First-principles data

Task: estimate the rev-vdW-DF2 result for Al3As3N8 (Pm) (remark: doubtful).
Answer: hole effective mass (harmonic mean over directions) 1.644 mₑ

Task: estimate the RPBE result for MnFeNi2 (P4/mmm) (-3% biaxial strain in the (001) plane, other dimensions held).
Answer: magnetization M 0.00 Bohr magnetons per atom

Task: estimate the SevenNet-0 (machine-learned potential) result for cubic VCuLa<sub>2</sub>S<sub>6</sub> (Fm-3m).
Answer: bulk modulus K 86 GPa

Task: estimate the DFT (PBE) result for Ni3Ag3Al2 (Pmm2).
Answer: electronic density of states near the Fermi level (within about 0.2 eV) 0.556 states/eV per atom

Q: What does HSE06@PBE give for trigonal ordered BiTe<sub>0.5</sub>Se<sub>0.5</sub> (P3m1) (+2% biaxial strain in the (0001) plane, other dimensions held) (remark: doubtful: the step to a band edge, which was taken from another method's bands, may not hold here)?
A: The computed direct gap E<sub>g</sub>,dir is 0.421 eV.

Task: estimate the DFT (r2SCAN) result for orthorhombic CuAgAl (Imma) (remark: doubtful: it includes the strain energy of another functional's geometry).
Answer: formation energy 0.12 eV atom⁻¹

Q: What does DFT (PBE) give for rhombohedral ordered Ge<sub>0.7</sub>Si<sub>0.3</sub> (R3m) (+3% uniaxial strain along [0001])?
A: The lattice parameter along the a axis is 3.996 Å, the cell length c is 50.56 Å, the D<sub>calc</sub> is 4.223 g/cm³, the average distance from each atom to its closest neighbor is 2.454 Å, the minimum first-shell distance around Ge is 2.454 Å and the distance from germanium to the furthest atom in its first coordination sphere is 2.549 Å.

Q: What does WC give for orthorhombic NiPdFeMn (Pmmm)?
A: The magnetization M is 1.85 Bohr magnetons per atom.

Q: What does MACE-MPA-0 (machine-learned potential) give for monoclinic PtZr<sub>4</sub>Si<sub>3</sub> (Pm)?
A: The Hill shear modulus is 72.10 GPa and the Hill-averaged Young's modulus is 184.0 GPa.

Task: estimate the DFT (r2SCAN) result for rhombohedral Ti<sub>8</sub>C<sub>5</sub> (R-3m) (-1.5% biaxial strain in the (0001) plane).
Answer: (0001) out-of-plane strain 0.784 %

Task: estimate the PET-OMat-S (machine-learned potential) result for ScAgCdAl (F-43m).
Answer: formation energy -0.22 eV atom⁻¹

Task: estimate the DFT (PBEsol) result for a sheet of BAs.
Answer: electron affinity 4.22 eV

Task: estimate the r²SCAN+D3(BJ) result for trigonal InB<sub>3</sub>N<sub>3</sub>P (P3m1) (remark: doubtful).
Answer: formation energy 0.41 eV atom⁻¹

Q: What does DFT (PBEsol) give for CdPbSeTe (P3m1)?
A: The hole effective mass (harmonic mean over directions) is 0.509 mₑ.

Task: estimate the DFT (r2SCAN) result for WZ AlAs.
Answer: D<sub>calc</sub> 3.697 g/cm³, average distance from each atom to its closest neighbor 2.456 Å, lattice parameter along the a axis 4.005 Å, cell length c 6.589 Å and average distance from the Al site to its 4 nearest neighbors 2.459 Å
Experimentally, AlAs (F-43m) has a density of 3.729 g/cm³ (300 K).

Task: estimate the PET-OMAD-S (machine-learned potential) result for monoclinic GaSbTe<sub>3</sub> (Cc).
Answer: bulk modulus K 21 GPa